DFT results

r2SCAN+rVV10 gives a (001)-oriented ZrNiSi surface (I4/mmm) (12.9 Å thin film) a workfunction of 3.02 eV.

HSEsol predicts that a (11-20)-oriented film of Ca<sub>2</sub>LaAg<sub>2</sub>Ge<sub>2</sub> (ca. 11 Å thick, in the ordered crystal's own setting, outermost Ag sites occupied by Li) has a workfunction of 2.92 eV.

DFT (LDA) gives the (110) surface of MoCoSi (F-43m) (9.7 Å film) (remark: doubtful) a workfunction of 4.69 eV.

r2SCAN+SOC gives a (11-20)-oriented Mg<sub>2</sub>LaAs<sub>2</sub> surface (P-3m1) (10.9 Å thin film) a workfunction of 2.91 eV.

PBEsol+D3(BJ) predicts that a (100)-oriented Mg<sub>2</sub>LaZn<sub>4</sub> surface (I4/mmm) (10.4 Å thin film) has a workfunction of 4.12 eV.

DFT (LDA) predicts that a (100) film of LaPdAuGe2 (about 9 Å thick (on the ordered crystal's own axes)) has a workfunction of 4.32 eV.

vdW-DF3-opt2 predicts that a (100)-oriented CaPt<sub>2</sub>Ga<sub>2</sub> surface (P4/nmm) (6.1 Å thin film) has a workfunction of 4.10 eV.

r2SCAN+D3(BJ) predicts that the (11-20) surface of TiTa6Nb2 (P-3m1) (9.2 Å film) has a workfunction of 4.82 eV.

DFT-HSE06 predicts that a (110)-oriented Y<sub>2</sub>ZrAs<sub>3</sub> surface (I4/mmm) (8.4 Å thin film) has a workfunction of 3.45 eV.

DFT-r2SCAN gives a (010)-oriented PtSbSe surface (Pmn2<sub>1</sub>) (15.5 Å thin film) a workfunction of 4.39 eV.

r2SCAN+D3(BJ)+SOC gives a (110)-oriented V<sub>2</sub>MoAu surface (P4/mmm) (11.0 Å thin film) a workfunction of 4.70 eV.

OFR2 gives a (001)-oriented NiGe surface (P4/nmm) (19.2 Å thin film) a workfunction of 4.65 eV.

OFR2 gives a (100)-oriented Pd<sub>3</sub>AsSe surface (C2/m) (15.3 Å thin film) a workfunction of 4.72 eV.

r2SCAN+D3(BJ)-ATM+SOC gives a (110)-oriented Ag<sub>9</sub>Cu surface (P4/m) (13.5 Å thin film) a workfunction of 4.04 eV.

TM gives a (11-20)-oriented Sr<sub>2</sub>NiGe surface (R3m) (10.5 Å thin film) a workfunction of 2.82 eV.

DFT-HSE06 predicts that the (100) surface of Y2ScGe2 (P4/mbm) (7.3 Å film) has a workfunction of 3.06 eV.